DFT results

Calculations on a neutral Cl vacancy (site 1 of 3) in Cs6Cl5Br [Cmmm] (24-atom cell, from the pure elements) with PET-OMat-S (machine-learned potential) yield a formation energy E_f of 4.52 eV. Calculations on the v_{Hf}⁰ defect (next to 3 Se and 3 Te) in Hf₂SSe₂Te [P3m1, #156] (pure-element reservoirs, 24-atom supercell) with r2SCAN+D3(BJ) yield a formation energy E_f of 5.11 eV.